With r2SCAN+D3(BJ), we obtain for neutral Va<sub>S</sub> (site 6 of 8) in HfZr<sub>2</sub>TiS<sub>8</sub> (Cm, no. 8) (24-atom cell, chemical potentials of the pure elements) a formation enthalpy of 4.13 eV.

With SG4, we obtain for Cd<sub>In</sub> in LaPdIn<sub>4</sub>Ga<sub>2</sub> (P4/mmm, no. 123) (substitution level 1/16) a mean density of states in a window of roughly ±0.4 eV centred on E<sub>F</sub> of 0.299 states/eV per atom.